Simulation summary

SiO2(0001) (α-quartz, 9.7 geminal silanols/nm²), surface O atom (bonded to H and Si, and to In of the adsorbate; donating an H bond to O; 0.2 Å below the adsorbate-free surface's top heavy atom) beside intact adsorbed InMe3, areal coverage of 0.70 per square nanometer by PBEsol ΔSCF on r2SCAN+rVV10 geometries (remark: its lab check passed, but had no case like this) -> O 1s core-level binding energy (CLBE, from the surface's pre-adsorption vacuum level, aligned to one measured peak) 538.16 eV, binding energy offset of the oxygen 1s photoemission peak from the substrate's own peak 0.18 eV